DFT results

L12 AuCu3 (Pm-3m), (111) surface, 8.6 Å thick film by DFT-PBEsol => vacuum work function 5.03 eV
WSeTe, Nb substituting for W in a sheet, 14.3% Nb by DFT-PBE (remark: doubtful) => vacuum work function 4.67 eV
tetragonal WSi2 (I4/mmm), (001) surface, 11.8 Å thick film by DFT (LDA) => vacuum work function 4.67 eV [lab value: WSi2 (I4/mmm): work function = 4.62 eV]
alpha-Ga, (010) surface, 7.6 Å thick film by DFT-PBE => vacuum work function 4.37 eV [lab value: Ga (Cmce): work function = 4.32 eV (polycrystal, photoelectric effect)]
Ga2AsBi (R3m), (11-20) surface, 6.3 Å thick film by revPBE => vacuum work function 4.30 eV
tantalum niobium phosphide (TaNbP2) (Imm2), (100) surface, 5.0 Å thick film by DFT-PBEsol => vacuum work function 4.58 eV
intermetallic NbW (P2_1/m), (001) surface, 21.2 Å thick film by DFT-PBEsol => vacuum work function 3.78 eV
FePd (R-3m), (11-20) surface, 9.5 Å film by DFT (LDA) => vacuum work function 4.45 eV
Pt2SSe2Te (P3m1), 2D sheet, number of layers: 2 by DFT (LDA) (remark: doubtful) => vacuum work function 5.44 eV
Si4C (I-4m2), (100) surface, 7.0 Å thick film by DFT (LDA) (remark: doubtful: the cells may differ in a second way, such as a distortion that only some of them made, so their differences needn't come from the stated change) => vacuum work function 4.96 eV
intermetallic MnSn2 (I4/mcm), (101) surface, 4.1 Å thick film by DFT-PBEsol => vacuum work function 4.32 eV
intermetallic MnFe (Pm-3m), (110) surface, 5.9 Å thick film by DFT-PBEsol => vacuum work function 5.01 eV
intermetallic W5Mo (Cmmm), (010) surface, 6.8 Å thick film by DFT-PBEsol => vacuum work function 4.95 eV
tantalum arsenide (TaAs), slab model of the (100) surface, thickness ~9 Å, Si replacing the outermost As atoms by SCAN => vacuum work function 4.72 eV
SiC (P3m1), (11-20) surface, 9.3 Å film by DFT-r2SCAN => vacuum work function 4.84 eV [lab value: SiC (phase not stated): work function = 3.5 eV (thermionic emission)]
intermetallic CaPtGa (Pnma), (010) surface, 8.8 Å thick film by DFT (LDA) => vacuum work function 3.79 eV
dhcp Al, (0001) surface, 16.5 Å thick film by DFT (LDA) => vacuum work function 4.19 eV [lab value: Al (Fm-3m): work function = 4.28 eV (clean metal electrode)]
rutile VO2 (P4_2/mnm), (100) surface, 6.8 Å thick film by DFT-PBEsol => vacuum work function 5.67 eV [lab value: VO2 (P21/c): work function = 4.81 eV]
titanium silicide (TiSi) (Cmmm), (100) surface, 7.2 Å thick film by DFT-r2SCAN => vacuum work function 3.88 eV
rocksalt ZnO, (110) surface, 7.7 Å thick film by DFT-PBE => vacuum work function 5.00 eV [lab value: ZnO (P63mc): work function = 4.6 eV (catalyst support, n-type)]
L10 NiCu (P4/mmm), (110) surface, 3.5 Å thick film by DFT-r2SCAN => vacuum work function 4.93 eV
barium silicide (BaSi) (Cmcm), (100) surface, 7.4 Å thick film by DFT-r2SCAN => vacuum work function 3.14 eV
intermetallic AgCuSn (I4/mmm), (001) surface, 12.8 Å thick film by DFT (LDA) => vacuum work function 4.66 eV
AgCuPdSn (Pmn21), (100) surface, 6.8 Å film by DFT-PBE => vacuum work function 4.56 eV
intermetallic Zr2Ir (I4/mcm), (101) surface, 10.6 Å thick film by DFT (LDA) => vacuum work function 3.98 eV
Ti2CN (P4/mmm), (110) surface, 4.3 Å thick film by DFT-PBE => vacuum work function 3.14 eV
intermetallic MnAu2 (I4/mmm), (001) surface, 8.6 Å thick film by DFT-PBEsol => vacuum work function 4.94 eV
Ruddlesden-Popper Sr2MnO4, (001) surface, 6.3 Å thick film by DFT-PBE (remark: not the ground state; doubtful) => vacuum work function 3.35 eV
tantalum niobium carbide (Ta2NbC3) (Immm), (001) surface, 9.4 Å thick film by DFT-PBEsol => vacuum work function 4.11 eV
RhCuAl2 (P4/mmm), (110) surface, 8.4 Å film by RPBE => vacuum work function 4.44 eV
tungsten molybdenum silicide (WMoSi4), slab model of the (100) surface, thickness ≈ 8 Å, indexed as {001} in the underlying tetragonal cell, Ge substituted for the outermost Si by DFT-PBE => vacuum work function 4.42 eV
Heusler LiAg2Sn, (110) surface, 9.3 Å thick film by DFT-PBEsol => vacuum work function 4.18 eV